First-principles data

Compound & Symmetry & Method & Result \\
\hline
TiTeS & P2$_{1}$/m, monoclinic & r2SCAN+D4 & IP of the freestanding monolayer 5.20 eV; vacuum potential step across an isolated monolayer 0.00 eV; computed ΔE$_{g}$ (free-standing 1L − bulk) 0.00 eV; total magnetic moment per area of an isolated single layer 0 μB per nm²; energy cost of exfoliation per unit area (ΔE$_{exf}$) 17.0 meV/Å^2 \\
LiSrBi & Pnma, orthorhombic & G₀W₀@r2SCAN (with r2SCAN's spin-orbit coupling added) & minimum vertical band gap from one-shot GW with spin-orbit coupling 0.97 eV; smallest vertical gap minus band gap by single-shot GW including spin-orbit effects 0.00 eV \\